DFT results

Compound; System; Functional; Remark; Result
SiO2 (amorphous, free surface OH: 1.4 nm⁻²); "etch step (*O)2SiF2 + Cl2(g) → (*O)SiClF2 + *OCl (Cl2 breaking the Si-O back bond; once the site has reacted with 1 HF), cleavage of the 1.61 Å bond of the Si initially coordinated by F at 1.58 and 1.58 Å and O at 1.59 and 1.61 Å, cell area 1.45 nm²"; RPBE//r²SCAN+rVV10; "r2SCAN+rVV10 missed its lab check on barriers; a lower path may exist; one patch of a glass that a learned potential made; one site of one small amorphous model; other bonds change too; the surface is metastable, as it has a lower form"; "ΔE‡ relative to the adsorbed reactants 2.72 eV; ΔETS vs. isolated reactants 2.92 eV; reverse barrier height 1.92 eV; overall energy barrier (largest rise from any state to a later one) 2.92 eV"
AlN(10-10), otherwise clean; reaction C2H5* + H* → C2H6(g) (recombinative desorption) at two top atoms that face each other across a trough (Al-C2H5 and N-H), slab area 1.23 nm² per cell; r²SCAN+rVV10; "this method missed its lab check on barriers; the saddle covers only part of the step"; "ΔE‡ from the start of the reaction path 1.16 eV; overall kinetic barrier (largest E_later − E_earlier over all pairs of states, counting desorption) 1.21 eV"
Ge(100)-(2×1):H with one H per dimer atom; "etch step (*Ge)GeH3 + *Ge-H → *Ge + *Ge + GeH4(g) (GeH4 leaving, with a neighbour's H; once the site has reacted with 2 H2), supercell cross-section 1.28 nm²"; RPBE//r²SCAN+rVV10; r2SCAN+rVV10 missed its lab check on barriers; "reaction barrier height 1.08 eV; overall barrier height (greatest energy of any state above any preceding one, desorption steps included) 1.08 eV"
Nb2O5 in the amorphous state; reaction Nb-O + H2S → Nb-SH + H-O of one molecule with one Nb-O bond, for one 3.39 Å Nb–O bond chosen for its low-energy transition state, attacked Nb coordinated by 5 O, leaving O by 2 Nb, Nb–O–Nb angles 113° and 134° to that bond; rev-vdW-DF2 on r²SCAN+rVV10 geometries; "barely checked against measurements; a learned potential made the glass; other bonds change too; probably about 0.2 eV too low, to judge by coupled cluster on molecules; the search is unsure in glasses with a metal; the attacked bond doesn't fully break; a higher saddle may lie on the way"; activation barrier ΔE‡ referenced to the molecule's most stable precursor state at the bond 0.27 eV
clean m-ZrO2(-111); reaction GaMe3 → GaMe2* + Me* (dissociative adsorption), slab area 1.33 nm² per cell; r²SCAN+rVV10; "this method missed its lab check on barriers; the saddle may be that of another motion"; "barrier height ΔE‡ referenced to the adsorbed reactant state 0.57 eV; ΔETS (vs. separated reactants) -1.00 eV; activation barrier for the reverse reaction 0.14 eV; overall energy barrier (largest rise from any state to a subsequent one) 0.57 eV"
unpassivated InAs(110) surface; reaction H2S → SH* + H* (dissociative adsorption), periodic surface cell, 1.57 nm²; RPBE//r²SCAN+rVV10; r2SCAN+rVV10 missed its lab check on barriers; "forward reaction barrier from the adsorbed state 0.84 eV; energy of the transition state above the separated reactants 0.60 eV; reverse reaction barrier measured from an intermediate 0.18 eV"
clean InN(000-1)-2×2 with In adatoms; "reaction H2(g) → H* + H* (dissociative adsorption; H goes to the N rest atom and H to the In adatom) at an adatom and the nearest rest atom (bare In and bare N), 1.30 nm² cell"; HSE06-D3(BJ)//r²SCAN+rVV10; r2SCAN+rVV10 missed its lab check on barriers; "forward reaction barrier from the adsorbed state 0.25 eV; energy of the transition state above the separated reactants 0.11 eV; activation energy of the reverse reaction 3.09 eV"
Si(100)-(2×1), with one NH2 and one H on each dimer, and every NH2 on the same side of the row; etch step (*Si)2(*SiH)Si(NH2) + HF(g) + HF(g) → (*Si)(*SiH)SiF(NH2) + *SiH + HF(g) (HF breaking the Si-Si back bond, with a second HF as the proton's relay), 1.18 nm² cell; rev-vdW-DF2//r²SCAN+rVV10; "r2SCAN+rVV10 missed its lab check on barriers; a higher saddle may lie on the way; a lower path may exist; the relay never takes the proton"; "ΔE‡ relative to the adsorbed reactants 2.05 eV; ΔETS vs. isolated reactants 0.42 eV; energy barrier for the reverse reaction, starting from an intermediate 1.46 eV"
clean In2O3(111) slab with the bixbyite structure; ligand transfer O* + CF4 → O-CF3* + F*, which hands F to a top In atom (originally bonded to 5 O), 1.78 nm^2 surface supercell; r²SCAN+rVV10; "not checked against measurements; the ligand ends on another atom"; "intrinsic barrier from the adsorbed state 2.41 eV; ΔETS (relative to the separated reactants) 2.04 eV; activation energy of the reverse reaction 4.05 eV; overall barrier (largest rise from any state to a later one) 2.41 eV"
unpassivated, adsorbate-free Ge(001) surface, 2×1; reaction S (adatom) + Ge (top layer) → S (top layer) + Ge (adatom) (an adatom's exchange into the top layer), periodic surface cell, 2.56 nm²; r²SCAN+rVV10; not checked against measurements; "forward activation energy 1.16 eV; reverse reaction barrier measured from an intermediate 0.72 eV"
bare β-Si3N4(0001); "reaction AlMe2* → AlMe* + Me* (further dissociation; following AlMe3 → AlMe2* + Me*; the grafted Al is bonded to three N and one Si of the surface), slab area 1.50 nm² per cell"; r²SCAN+rVV10; "not checked against measurements; a ligand had already left the adsorbed group, unlike in the equation; a lower path may exist; the starting fragment isn't quite the equation's"; "activation energy Ea 1.19 eV; activation barrier for the reverse reaction 0.88 eV"
Ta2O5 in the amorphous state; reaction Ta-O + H2S → Ta-SH + H-O of one molecule with one Ta-O bond, single 1.84 Å bond picked for low TS energy, attacked Ta 6-fold coordinated by O, leaving O 2-fold coordinated by Ta, bond angle at that O 141°; rev-vdW-DF2 on r²SCAN+rVV10 geometries; "barely checked against measurements; a learned potential made the glass; other bonds change too; probably about 0.2 eV too low, to judge by coupled cluster on molecules; the search is unsure in glasses with a metal; includes the molecule's move from another atom, where it may react more easily; the attacked bond doesn't fully break; a higher saddle may lie on the way"; activation barrier ΔE‡ referenced to the molecule's most stable precursor state at the bond 0.76 eV
otherwise clean GaN(10-10); reaction CH3* + H* → CH4(g) (recombinative desorption) at two top atoms that face each other across a trough (Ga-CH3 and N-H), 1.32 nm² cell; RPBE//r²SCAN+rVV10; r2SCAN+rVV10 missed its lab check on barriers; "forward activation energy 1.51 eV; energy barrier of the reverse surface reaction, from adsorbed products 0.82 eV"
β-ZrF4(100) + 1 ZrF4 unit; ligand transfer F* + SiCl3(CH3) → Cl* + SiFCl2(CH3), which hands Cl to the added Zr atom (originally bonded to 6 F), 1.54 nm^2 surface supercell; HSE06-D3(BJ)//r²SCAN+rVV10; r2SCAN+rVV10 missed its lab check on barriers; "intrinsic barrier from the adsorbed state 0.71 eV; ΔETS (relative to the separated reactants) 0.11 eV; transition-state energy relative to the adsorbed products 0.91 eV; overall barrier height with desorption, max(Ej − Ei) for state j after state i 0.74 eV"
Si2N2O (amorphous, surface groups per nm²: 1.7 NH2, 3.4 OH, 3.4 NH); etch step (*NH)2(*O)SiF + HCl(g) → (*NH)2SiClF + *OH (HCl breaking the Si-O back bond), cleaving the 1.64 Å bond of the Si initially bound to F, O, N and N at 1.59, 1.64, 1.69 and 1.71 Å, respectively, 1.18 nm² slab cell; r²SCAN+rVV10; "this method missed its lab check on barriers; a higher saddle may lie on the way; a proton is already shared or passed in the adsorbed state; its edge-sharing tetrahedra may be unusually reactive; one patch of a glass that a learned potential made; one site of one small amorphous model; the surface is metastable, as it has a lower form"; ΔE‡ relative to the adsorbed reactants 1.89 eV
4H-SiC(0001) surface with each topmost Si atom terminated by one H atom; etch step (*C)3Si(OH) + H2O(g) → (*C)2Si(OH)2 + *CH (H2O breaking the Si-C back bond), supercell cross-section 0.98 nm²; HSE06-D3(BJ)//r²SCAN+rVV10 with a ωB97M-V cluster correction; "r2SCAN+rVV10 missed its lab check on barriers; on the hexagonally stacked one of this polytype's two terraces"; "ΔE‡ relative to the adsorbed reactants 3.15 eV; ΔETS vs. isolated reactants 2.80 eV; reverse barrier height 1.44 eV"
W(110) with a terrace Cl density of 5.3 per nm²; etch step *WOCl2 + *Cl → WOCl3(g) (the W is an adatom, and takes Cl from the terrace), 1.13 nm^2 surface supercell; rev-vdW-DF2//r²SCAN+rVV10; "not checked against measurements; a higher saddle may lie on the way; the saddle may be that of another motion"; "barrier height 0.37 eV; transition-state energy relative to the adsorbed products 0.38 eV"
Al2SiO5 in the amorphous state; reaction Al-O + NH3 → Al-NH2 + H-O of one molecule with one Al-O bond, single 1.7 Å bond picked for low TS energy, attacked Al 4-fold coordinated by O, leaving O 2-fold coordinated by Al, bond angle at that O 126°; r²SCAN+rVV10; "barely checked against measurements; a learned potential made the glass; other bonds change too; probably about 0.2 eV too low, to judge by coupled cluster on molecules; the search is unsure in glasses with a metal; includes the molecule's move from another atom, where it may react more easily; the attacked bond doesn't fully break"; activation barrier ΔE‡ referenced to the molecule's most stable precursor state at the bond 0.75 eV
bare Si0.5Ge0.5(100), with buckled dimers (p(2×2)); etch step PF3(g) → F (on 1 Si) + PF2 (on 1 Ge) (PF3 breaking its P-F bond), 1.22 nm² cell; r²SCAN+rVV10; "not checked against measurements; a higher saddle may lie on the way; one random arrangement of the alloy"; "ΔE‡ relative to the adsorbed reactants 0.70 eV; ΔETS vs. isolated reactants -0.28 eV; reverse barrier height 1.23 eV"
(110) surface of CuCl; ligand transfer Cl* + Ga(CH3)3 → CH3* + GaCl(CH3)2, which hands CH3 to a top Cu atom (originally bonded to 3 Cl), 1.60 nm^2 surface supercell; r²SCAN+rVV10; "this method missed its lab check on barriers; a higher saddle may lie on the way; a lower path may exist; other bonds change too; the whole slab distorted, so it may not be the real surface"; "intrinsic barrier from the adsorbed state 0.82 eV; ΔETS (relative to the separated reactants) 0.20 eV; transition-state energy relative to the adsorbed products 0.70 eV"
unpassivated, adsorbate-free Ge(001) surface, 2×1; "reaction AsH3(g) → AsH2* + H* (dissociative adsorption; AsH2 goes to the B atom and H to the Ge atom) at the two atoms of one dimer (bare Ge and bare B), periodic surface cell, 2.56 nm²"; HSE06-D3(BJ)//r²SCAN+rVV10; r2SCAN+rVV10 missed its lab check on barriers; "forward reaction barrier from the adsorbed state 0.76 eV; energy of the transition state above the separated reactants -0.38 eV; activation energy of the reverse reaction 1.38 eV"
(0001) surface of LaF3; ligand transfer F* + MoO2Cl2 → Cl* + MoO2FCl, which hands Cl to a top La atom (originally bonded to 9 F), 1.33 nm^2 surface supercell; r²SCAN+rVV10; "this method missed its lab check on barriers; a higher saddle may lie on the way; a lower path may exist"; "intrinsic barrier from the adsorbed state 0.20 eV; ΔETS (relative to the separated reactants) -1.19 eV"
hydroxylated hexagonal La2O3(0001) surface with 10.0 OH/nm²; "reaction O-H* + O-Zr(NMe2)3* → (O)2Zr(NMe2)2* + HNMe2 (later ligand exchange; following O-H* + Zr(NMe2)4 → O-Zr(NMe2)3* + HNMe2; the grafted Zr is bonded to one O and two OH of the surface), periodic surface cell, 1.20 nm²"; r²SCAN+rVV10; this method missed its lab check on barriers; "forward activation energy 0.27 eV; energy barrier of the reverse surface reaction, from adsorbed products 0.75 eV; overall kinetic barrier for reaction and desorption (largest cumulative climb between any state and a later one) 0.72 eV"
Zn2SiO4 in the amorphous state; reaction Zn-O + H2 → Zn-H + H-O of one molecule with one Zn-O bond, one reaction site selected for a low transition state, bond length 3.4 Å, 3 O on the attacked Zn, 1 Si and 1 Zn on the leaving O, angles to that bond at O of 107° and 120°; r²SCAN on r²SCAN+rVV10 geometries; "barely checked against measurements; a learned potential made the glass; other bonds change too; probably about 0.2 eV too low, to judge by coupled cluster on molecules; the search is unsure in glasses with a metal; reducing the cations instead may be far more favourable; the attacked bond doesn't fully break"; activation barrier ΔE‡ referenced to the molecule's most stable precursor state at the bond 0.09 eV